First-principles data

formula & space group & system & method & remark & result \\
\hline
BiGaCS & R3m & sheet, 2 layers & PBE+D3(BJ) & doubtful & ionization potential 6.14 eV \\
Co$_2$MoTa$_3$(110) slab & Fmm2 & thickness t = 6.4 Å & GGA-PBEsol & - & calculated band gap 0.00 eV \\
InGaAlN3 & Imm2 & - & GGA-PBEsol & - & lattice constant a 3.255 Å; lattice constant b 3.258 Å; lattice constant c 13.90 Å \\
HfS$_2$Se$_4$Sn$_2$ & Cm & - & r2SCAN+rVV10 & doubtful & hole mass (harmonic mean over directions) 0.361 m_e \\
NiPt & - & (110) thin film, roughly 8 Å in thickness, a {100} face of the cubic parent, outermost platinum substituted with aluminum & GGA-PBEsol & - & mean distance to the nearest neighbour 2.494 Å; height between the outermost atoms 5.431 Å; distance from a replaced site to the nearest atom of the rest of the film 2.499 Å \\
CuPdSn$_2$ & R3 & - & GGA-PBEsol & - & formation energy -0.31 eV per atom \\
β-Ag$_2$Te(001) slab & - & thickness t = 11.4 Å & r²SCAN & - & surface energy 0.42 J/m² \\
Ge$_2$Si$_4$VW$_2$(010) slab & Fmmm & thickness t = 4.0 Å & PET-MAD-S 1.6 (machine-learned potential) & - & surface energy 1.76 J/m² \\